Calculated properties

With PBEsol, we obtain for MgSe2O5 (magnesium diselenite) (space group C2/c, monoclinic) a m_e* of 1.67 m_e.